Computed values

crystal, space group, method, result
Ra2Mn(OH)6, "P21/c, no. 14", r2SCAN+U, mean Bader charge on radium atoms 1.67 e; mean Bader charge on manganese atoms 1.55 e; mean Bader charge on oxygen atoms -1.35 e; mean Bader charge on hydrogen atoms 0.54 e
RbVF4, "C2/c, no. 15", r2SCAN+U, mean Bader charge on rubidium atoms 0.92 e; mean Bader charge on vanadium atoms 2.13 e; mean Bader charge on fluorine atoms -0.76 e
ScNi4, "C2/m, no. 12", r2SCAN, mean Bader charge on scandium atoms 1.62 e; mean Bader charge on nickel atoms -0.40 e
Na2Ag3OsO6, "C2/m, no. 12", r2SCAN, mean Bader charge on sodium atoms 0.88 e; mean Bader charge on silver atoms 0.55 e; mean Bader charge on osmium atoms 2.77 e; mean Bader charge on oxygen atoms -1.03 e
Ni3Fe2Ti(PO4)6, R3, r2SCAN+U, mean Bader charge on nickel atoms 1.52 e; mean Bader charge on iron atoms 2.06 e; mean Bader charge on titanium atoms 2.46 e; mean Bader charge on phosphorus atoms 3.90 e; mean Bader charge on oxygen atoms -1.44 e
Hf2Pd2Au2InAl, "P-4m2, no. 115", r2SCAN, mean Bader charge on hafnium atoms 1.78 e; mean Bader charge on palladium atoms -1.17 e; mean Bader charge on gold atoms -1.51 e; mean Bader charge on indium atoms 0.36 e; mean Bader charge on aluminum atoms 1.44 e
KTiF4, "Pnma, no. 62", r2SCAN+U, mean Bader charge on potassium atoms 0.91 e; mean Bader charge on titanium atoms 2.21 e; mean Bader charge on fluorine atoms -0.78 e
Pd2Br6Cl, "C2/c, no. 15", r2SCAN+rVV10, mean Bader charge on palladium atoms 0.62 e; mean Bader charge on bromine atoms -0.16 e; mean Bader charge on chlorine atoms -0.27 e
Hf2TiNi3PdAs4, Pm, r2SCAN, mean Bader charge on hafnium atoms 1.69 e; mean Bader charge on titanium atoms 1.43 e; mean Bader charge on nickel atoms -0.20 e; mean Bader charge on palladium atoms -0.61 e; mean Bader charge on arsenic atoms -0.90 e
HgCd2In2Br6, "P2/m, no. 10", r2SCAN+rVV10, mean Bader charge on mercury atoms -0.01 e; mean Bader charge on cadmium atoms 1.09 e; mean Bader charge on indium atoms 0.70 e; mean Bader charge on bromine atoms -0.59 e
GaTi8N4, I4/m, r2SCAN, mean Bader charge on gallium atoms -1.30 e; mean Bader charge on titanium atoms 1.14 e; mean Bader charge on nitrogen atoms -1.95 e
Rb2BiPuSe4, P2/m, r2SCAN+rVV10, mean Bader charge on rubidium atoms 0.79 e; mean Bader charge on bismuth atoms 1.19 e; mean Bader charge on plutonium atoms 1.75 e; mean Bader charge on selenium atoms -1.13 e
Ra2FeTaO6, "Fm-3m, no. 225", r2SCAN+U, mean Bader charge on radium atoms 1.62 e; mean Bader charge on iron atoms 1.93 e; mean Bader charge on tantalum atoms 2.94 e; mean Bader charge on oxygen atoms -1.35 e
Lu6Co2Ga, "Immm, no. 71", r2SCAN, mean Bader charge on lutetium atoms 1.02 e; mean Bader charge on cobalt atoms -2.01 e; mean Bader charge on gallium atoms -2.12 e
Mn2NiP, "I-4, no. 82", r2SCAN, mean Bader charge on manganese atoms 0.74 e; mean Bader charge on nickel atoms -0.35 e; mean Bader charge on phosphorus atoms -1.12 e
CsMg2Zn2P3, "Pmmm, no. 47", r2SCAN, mean Bader charge on cesium atoms 0.78 e; mean Bader charge on magnesium atoms 1.63 e; mean Bader charge on zinc atoms 0.49 e; mean Bader charge on phosphorus atoms -1.68 e
NbIr4Zn3, P4/mmm, r2SCAN, mean Bader charge on niobium atoms 1.64 e; mean Bader charge on iridium atoms -0.84 e; mean Bader charge on zinc atoms 0.58 e
CsSeS, "P-1, no. 2", r2SCAN+rVV10, mean Bader charge on cesium atoms 0.80 e; mean Bader charge on selenium atoms -0.10 e; mean Bader charge on sulfur atoms -0.71 e
RbAsClF3, "P-1, no. 2", r2SCAN, mean Bader charge on rubidium atoms 0.91 e; mean Bader charge on arsenic atoms 1.98 e; mean Bader charge on chlorine atoms -0.72 e; mean Bader charge on fluorine atoms -0.72 e
LaIr2Si2, P4/nmm, r2SCAN, mean Bader charge on lanthanum atoms 1.61 e; mean Bader charge on iridium atoms -1.65 e; mean Bader charge on silicon atoms 0.84 e
CoFeS4, "P21/c, no. 14", r2SCAN, mean Bader charge on cobalt atoms 0.73 e; mean Bader charge on iron atoms 0.81 e; mean Bader charge on sulfur atoms -0.39 e
Ni2AuAl3, P4/mmm, r2SCAN, mean Bader charge on nickel atoms -1.94 e; mean Bader charge on gold atoms -1.49 e; mean Bader charge on aluminum atoms 1.79 e
Na2(NH3)8P3H3, P21/m, r2SCAN+rVV10, mean Bader charge on sodium atoms 0.87 e; mean Bader charge on phosphorus atoms 0.06 e; mean Bader charge on nitrogen atoms -1.18 e; mean Bader charge on hydrogen atoms 0.28 e
Ca3FeN3, "Cmcm, no. 63", r2SCAN, mean Bader charge on calcium atoms 1.43 e; mean Bader charge on iron atoms 0.79 e; mean Bader charge on nitrogen atoms -1.70 e
V14WFe, "Cmmm, no. 65", r2SCAN, mean Bader charge on vanadium atoms 0.17 e; mean Bader charge on tungsten atoms -1.28 e; mean Bader charge on iron atoms -1.03 e
CsMnO4, "Pnma, no. 62", r2SCAN, mean Bader charge on cesium atoms 0.94 e; mean Bader charge on manganese atoms 2.07 e; mean Bader charge on oxygen atoms -0.75 e
La2Y3Ru2, "C2/m, no. 12", r2SCAN, mean Bader charge on lanthanum atoms 0.74 e; mean Bader charge on yttrium atoms 1.06 e; mean Bader charge on ruthenium atoms -2.33 e
ordered In0.5Al0.5Sb, "R3m, no. 160", r2SCAN+rVV10, mean Bader charge on indium atoms 0.52 e; mean Bader charge on aluminum atoms 1.76 e; mean Bader charge on antimony atoms -1.14 e
Sr2Al3Sn, "R-3m, no. 166", r2SCAN, mean Bader charge on strontium atoms 1.24 e; mean Bader charge on aluminum atoms -0.35 e; mean Bader charge on tin atoms -1.44 e
Cu3Mn3Te2O16, "Cm, no. 8", r2SCAN+U, mean Bader charge on copper atoms 1.34 e; mean Bader charge on manganese atoms 2.01 e; mean Bader charge on tellurium atoms 3.37 e; mean Bader charge on oxygen atoms -1.05 e
Sr5Sn2Bi, I4/mcm, r2SCAN, mean Bader charge on strontium atoms 1.28 e; mean Bader charge on tin atoms -1.94 e; mean Bader charge on bismuth atoms -2.16 e
CsKS, "Pnma, no. 62", r2SCAN+rVV10, mean Bader charge on cesium atoms 0.74 e; mean Bader charge on potassium atoms 0.77 e; mean Bader charge on sulfur atoms -1.51 e